{"formula": "Y2TcOs3 intermetallic", "sg": "P6_3/mmc, no. 194", "xc": "DFT (r2SCAN)", "bulk modulus [GPa]": 212}
{"formula": "cesium strontium hydride CsSrH3", "sg": "Pm-3m, no. 221", "xc": "DD-RSH-CAM with spin-orbit coupling", "calculated excess of the least direct gap over the band gap by DD-RSH-CAM [eV]": 0.00}
{"formula": "barium magnesium zinc arsenide BaMgZnAs2", "sg": "I-4m2, no. 119", "xc": "DFT (r2SCAN)", "formation energy [eV per atom]": -0.98}
{"formula": "lanthanum cobalt oxide La2CoO4", "sg": "I4/mmm, no. 139", "xc": "r²SCAN+U", "largest atomic moment [μB]": 2.47, "magnetisation [T]": 0.00, "lead of parallel spins over the best other order [meV per magnetic atom]": -103.5, "measured": "La2CoO4 (Cmce): ordered moment = 2.9 μB (for Co)"}
{"formula": "thallium cadmium telluride Tl2Cd2Te3", "sg": "I-4m2, no. 119", "xc": "PET-MAD, harmonic, on a structure that the potential relaxed and DFT didn't", "lowest optical phonon at Γ (negative if imaginary) by a learned potential [cm⁻¹]": 22, "highest phonon at Γ without the LO shift by a learned potential [cm⁻¹]": 144, "lowest phonon among the waves that double the cell (negative if imaginary) by a learned potential [cm⁻¹]": -9, "most imaginary phonon (negative, or 0 if there is none) by a learned potential [cm⁻¹]": -9, "top of the phonon spectrum by a learned potential [cm⁻¹]": 155}
{"formula": "silver strontium tantalum oxide Ag2SrTa2O7", "sg": "C2/m, no. 12", "xc": "DFT (r2SCAN)", "formation energy [eV per atom]": -2.48}
{"formula": "CaZrSe3", "sg": "Pnma", "xc": "the learned potential PET-MAD, at its own relaxed structure and not DFT's", "volume in a learned potential, at its own relaxed structure [Å³ per atom]": 24.91, "formation energy in a learned potential, at its own relaxed structures [eV per atom]": -1.809, "energy above rivals in a learned potential, at its own relaxed structures [meV per atom]": 67}
{"formula": "TeO3", "sg": "R-3c", "xc": "DFT (r2SCAN)", "density [g/cm³]": 6.32, "energy above competing phases [meV/atom]": -52, "cohesive energy [eV/atom]": 3.63, "measured": "density = 5.07 g/cm³"}
{"formula": "lead nickel oxide PbNi3O6", "sg": "Cmcm, no. 63", "xc": "r²SCAN+rVV10", "formation energy [eV per atom]": -1.10}
{"formula": "tantalum tungsten boride Ta2WB2", "sg": "P4/mbm, no. 127", "xc": "DFT (r2SCAN)", "volume [Å³ per atom]": 12.2}
{"formula": "cesium lithium manganese oxide CsLiMnO3", "sg": "Pmma, no. 51", "xc": "r²SCAN+U", "largest atomic moment [μB]": 2.60, "magnetisation [T]": 0.00, "lead of parallel spins over the best other order [meV per magnetic atom]": -79}
{"formula": "Cs2LiScCl6", "sg": "Fm-3m", "xc": "PBE0", "net magnetic moment [μB per atom]": 0.00}
{"formula": "terbium zirconium fluoride TbZrF7", "sg": "P2_1/m, no. 11", "xc": "DFT-PBE", "remark": "4f moments left out", "net magnetic moment [μB per atom]": 0.00}
{"formula": "zirconium titanium bromide ZrTiBr", "sg": "P-3m1, no. 164", "xc": "rev-vdW-DF2", "formation energy [eV per atom]": -0.53}
{"formula": "thallium silver telluride TlAg3Te2", "sg": "Pmn2_1, no. 31", "xc": "DFT-PBE", "net magnetic moment [μB per atom]": 0.00}
{"formula": "CsSnBi intermetallic", "sg": "Pnma, no. 62", "xc": "DFT-PBE", "net magnetic moment [μB per atom]": 0.00}
{"formula": "Hf2GeO6", "sg": "P21/c", "xc": "DFT-PBE", "density [g/cm³]": 8.59, "energy above competing phases [meV/atom]": 62, "cohesive energy [eV/atom]": 6.70}
{"formula": "CdIn4P4Se", "sg": "R3m, no. 160", "xc": "HSEsol", "formation energy [eV per atom]": -0.39}
{"formula": "rubidium potassium thallium fluoride Rb2KTlF6", "sg": "Fm-3m, no. 225", "xc": "hybrid DFT (HSE06)", "net magnetic moment [μB per atom]": 0.00}
{"formula": "rhodium telluride Rh3Te", "sg": "P6_3/mmc, no. 194", "xc": "DFT-PBE", "density [g/cm³]": 11.45, "energy above competing phases [meV/atom]": 190, "cohesive energy [eV/atom]": 4.87, "states at Fermi level [per eV per atom]": 1.16}
{"formula": "Ti4NbOs2Cu intermetallic", "sg": "P4/mmm, no. 123", "xc": "DFT (LDA)", "density [g/cm³]": 10.44, "states at Fermi level [per eV per atom]": 0.86}
{"formula": "scandium titanium sulfide ScTi3S6", "sg": "P1, no. 1", "xc": "DFT (r2SCAN)", "remark": "the magnetic order is undecided", "net magnetic moment [μB per atom]": 0.00}
{"formula": "BaHAt", "sg": "P4/nmm", "xc": "DFT (r2SCAN)", "electronic permittivity by r2SCAN": 4.71}
{"formula": "potassium barium iridium phosphide KBaIrP2", "sg": "Cmcm, no. 63", "xc": "DFT-PBE", "volume [Å³ per atom]": 25.5}